{"formula": "C atom in an interstitial site of the asymmetric 22° (10 -9 -1 7)/(5 -11 6 7) GB in hcp Ru", "case": "ML-potential energy ranking 1 of 101 (1 = lowest energy), solute loading 0.84 atoms per nm²", "xc": "DFT (PBEsol)", "remark": "not checked against measurements; the solute changed the boundary's structure; may depend on the cell's size", "energy of segregation from the most favorable bulk Ru site (negative for exothermic segregation) [eV]": -1.92}